First-principles data

crystal & system & method & remark & molecular adsorption energy (negative if bound) [eV] \\
\hline
bare W(110) slab & benzenethiol adsorbed, 1.13 nm² surface unit cell & rev-vdW-DF2//r²SCAN+rVV10 & this method missed its lab check on desorption & -3.34 \\
amorphous SiO$_2$ with 4.1×10¹⁴ OH/cm² & MoOCl4 adsorbed on a full inhibitor layer of butylphosphonic acid (bound by BuPO3H2 + OH* → PC4H10O3* + H2O; 3.4 per nm²), less one molecule per cell,, 1.45 nm² surface unit cell & HSE06-D3(BJ)//r²SCAN+rVV10 & not checked against measurements; one patch of a glass that a learned potential made; the slab has a lower form & -1.48 \\
bare Ru(0001) & RuO4 adsorbed on a full inhibitor layer of C6H6 (bound by C6H6 → C6H6*; 2.5 per nm²), 1.57 nm² cell & rev-vdW-DF2//r²SCAN+rVV10 & not checked against measurements & -1.54 \\
amorphous Si3N4 with 4.3 NH2 and 4.3 NH per nm² & MoO2Cl2 adsorbed on a full inhibitor layer of butylamine (bound by BuNH2 → C4H11N*; 1.7 per nm²), 1.16 nm² cell & optB88-vdW//r²SCAN+rVV10 & not checked against measurements; one patch of a glass that a learned potential made; the slab has a lower form & -1.85 \\